At the r2SCAN meta-GGA level, hexagonal Rh3BSb (P63/mmc) shows a shear modulus of 86 GPa and a Young's modulus of 225 GPa. At the r²SCAN+rVV10 level, monoclinic Cd3ClF5 (P2/m) shows a shear modulus of 23 GPa and a Young's modulus of 64 GPa. According to GGA-PBEsol, monoclinic Ni13In9 intermetallic (C2/m) has a shear modulus of 54 GPa and a Young's modulus of 144 GPa. At the r2SCAN meta-GGA level, tetragonal Hf3TaRu4 intermetallic (P4/mmm) shows a shear modulus of 95 GPa and a Young's modulus of 250 GPa.